Computed values

| crystal | symmetry | case | theory | calculated E_gap [eV] |
|---|---|---|---|---|
| ordered In0.75Al0.25P0.75Sb0.25 | No. 160 | - | HSE06 | 1.01 |
| gallium aluminum nitride (Ga5AlN6) | No. 65 | biaxially strained by -1% in the (001) plane | r2SCAN+D4 | 1.23 |
| Y-Ti-Hf-Ir compound YTiHfIr2 | No. 119 | lattice parameters set to YTiNbIr2 values | HSE06 | 0.00 |
| Sr2TeBr2 | R-3m | +1.5% uniaxial strain along [0001] | HSE06+D3 | 3.69 |